## TiRuGe, (001) film, about 12 Å thick (on the ordered crystal's own axes), with W for the outermost Ti
GGA-PBE results
work function: 4.1 eV

## CoNiGe2 (space group Pmn21), (010) surface, 21.3 Å film
RPBE results
density of states within about 0.2 eV of the Fermi level: 0.615 states/eV per atom